Calculated properties

Formula & Space group & Case & Theory & Remark & Lowest energy barrier for long-range migration of interstitial Cu [eV] \\
\hline
pyrochlore Ca2Nb2O7 & - & ion: Cu, by: interstitial, directions: 1 & r2SCAN (on a learned potential's structures, which DFT didn't relax again where its forces were small, with any size correction from that potential's own relaxations) & - & 1.64 \\
La2Ti2O7 & Cmc21 & ion: Cu, by: interstitial, directions: 1 & r2SCAN (on a learned potential's structures, which DFT didn't relax again where its forces were small, with any size correction from that potential's own relaxations) & - & 0.462 \\
Mg3NiO4 & Pm-3m & - & r2SCAN+U (on a learned potential's structures, which DFT didn't relax again where its forces were small, with any size correction from that potential's own relaxations) & here with no correction for the supercell's size & 0.503 \\
Al2CaO4-II & - & - & r2SCAN (on a learned potential's structures, which DFT didn't relax again where its forces were small, with any size correction from that potential's own relaxations) & here with no correction for the supercell's size & 1.717 \\
YMoO3 & Pnma & - & r2SCAN+U (on a learned potential's structures, which DFT didn't relax again where its forces were small, with any size correction from that potential's own relaxations) & - & 0.457 \\
olivine FeMnO4Si & - & ion: Cu, by: interstitial, directions: 1 & r2SCAN+U (on a learned potential's structures, which DFT didn't relax again where its forces were small, with any size correction from that potential's own relaxations) & - & 1.148 \\
In2O7Si2 & C2/m & - & r2SCAN (on a learned potential's structures, which DFT didn't relax again where its forces were small, with any size correction from that potential's own relaxations) & - & 0.629 \\
AgB3O5 & Pna21 & - & r2SCAN (on a learned potential's structures, which DFT didn't relax again where its forces were small, with any size correction from that potential's own relaxations) & - & 0.713 \\
CrFeO6Te & P42nm & - & r2SCAN+U (on a learned potential's structures, which DFT didn't relax again where its forces were small, with any size correction from that potential's own relaxations) & - & 1.393 \\
LSO (Lu2O5Si) & - & - & r2SCAN (on a learned potential's structures, which DFT didn't relax again where its forces were small, with any size correction from that potential's own relaxations) & - & 0.968 \\
zircon-type O4PrV & - & - & r2SCAN (on a learned potential's structures, which DFT didn't relax again where its forces were small, with any size correction from that potential's own relaxations) & - & 0.099 \\
BaLu2O5Zn & Pnma & ion: Cu, by: interstitial, directions: 1 & r2SCAN (on a learned potential's structures, which DFT didn't relax again where its forces were small, with any size correction from that potential's own relaxations) & - & 0.451 \\
Mg3WN4 & Pmn21 & - & r2SCAN (on a learned potential's structures, which DFT didn't relax again where its forces were small, with any size correction from that potential's own relaxations) & - & 0.618 \\
GeO5Sc2 & C2/c & - & r2SCAN (on a learned potential's structures, which DFT didn't relax again where its forces were small, with any size correction from that potential's own relaxations) & - & 0.984 \\
pyrophanite (MnO3Ti) & R-3 & ion: Cu, by: interstitial, directions: 1 & r2SCAN (on a learned potential's structures, which DFT didn't relax again where its forces were small, with any size correction from that potential's own relaxations) & - & 0.589 \\
double perovskite Ba2MnMoO6 & - & - & r2SCAN+U (on a learned potential's structures, which DFT didn't relax again where its forces were small, with any size correction from that potential's own relaxations) & - & 0.246 \\